Crystal, Symmetry, Theory, Remark, "Energy of mixing ΔE_mix (reference states: Nb2Pd and Nb2Ag, both in space group Fmmm) [meV per atom]"
orthorhombic PdAgNb4, Cmmm, optB88-vdW, doubtful: it includes the strain energy of another functional's geometry, -2.352